With r²SCAN+rVV10//rev-vdW-DF2, we obtain for the surface reaction SiI(ads) → I(ads) + Si(ads) on Mo(110) (remark: not checked against measurements) a reaction energy (each species adsorbed separately) of -1.37 eV.

With RPBE//r²SCAN+rVV10, we obtain for the etch step *RuCl2 + *Cl → RuCl3(g) (the Ru is an adatom, and takes Cl from the terrace) on Ru(0001) with 6.0×10¹⁴ Cl/cm² on its terrace (lateral cell area of 1.01 nm²) (remark: not checked against measurements; the open-shell product is less sure) a reaction energy (to the separated products) of 2.14 eV and a desorption energy of the gaseous product (from its lowest adsorbed form found) of 2.64 eV.